Computed values

According to r²SCAN+rVV10, HgCd2SeS2 (No. 36) has an E_form of -0.58 eV per atom.
At the r2SCAN meta-GGA level, CrNb2O6 (No. 136) shows an E_form of -2.74 eV per atom.
According to r2SCAN meta-GGA, CoRhGa6 (No. 65) has an E_form of -0.31 eV per atom.
At the r²SCAN+rVV10 level, BiMgCdAlTe2 (No. 160) shows an E_form of -0.47 eV per atom.
At the r²SCAN+rVV10 level, ZnRh2Te4 (No. 227) shows an E_form of -0.43 eV per atom.
According to DFT (PBEsol), α-Ti2O3 has an E_form of -3.00 eV per atom. Experiment gives Ti2O3 (R-3c) a formation enthalpy of -1521 kJ/mol (trigonal, 298 K).
At the r2SCAN meta-GGA level, Zr8C2N3 (No. 12) shows an E_form of -1.21 eV per atom.
At the r2SCAN meta-GGA level, TiV4Al2C3 (No. 166) shows an E_form of -0.67 eV per atom.
At the r2SCAN meta-GGA level, Mg5SeS4 (No. 139) shows an E_form of -1.62 eV per atom.
According to DFT (PBEsol), Fe3GaTe2 (No. 194) has an E_form of -0.14 eV per atom.
At the r²SCAN+D4 level, GeSiTe (No. 63) shows an E_form of 0.00 eV per atom.
At the r²SCAN+rVV10 level, Sn2TeS (No. 26) shows an E_form of -0.36 eV per atom.
According to r²SCAN+rVV10, HgTe (F-43m) has an E_form of -0.16 eV per atom. When HgTe (F-43m) is measured, the formation enthalpy is -32.2 kJ/mol (cubic, 298 K).
According to r2SCAN meta-GGA, Sc7O8 (No. 225) has an E_form of -3.35 eV per atom.
At the HSE06 hybrid DFT level, MgPdCu2H4 (No. 121) shows an E_form of -0.15 eV per atom.
According to r²SCAN+rVV10, PbSb3OSe2S2F (No. 12) has an E_form of -0.86 eV per atom.
According to r2SCAN meta-GGA, K5Fe8S10 (No. 87) has an E_form of -0.94 eV per atom.
At the optB86b-vdW level, NbWO4 (No. 109) shows an E_form of -2.38 eV per atom.
According to r2SCAN meta-GGA, CeAlBO5 (No. 15) has an E_form of -3.17 eV per atom.
At the r2SCAN meta-GGA level, Pt5SiSb (No. 123) shows an E_form of -0.44 eV per atom.
At the r²SCAN+rVV10 level, Ba3BiO (No. 221) shows an E_form of -1.75 eV per atom.
According to r2SCAN meta-GGA, HgIn3C2 (No. 51) has an E_form of 0.04 eV per atom.
According to r²SCAN+rVV10, ScHfIrPtSb2 (No. 156) has an E_form of -1.15 eV per atom.
At the optB86b-vdW level, Ge2SeS (No. 11) shows an E_form of -0.29 eV per atom.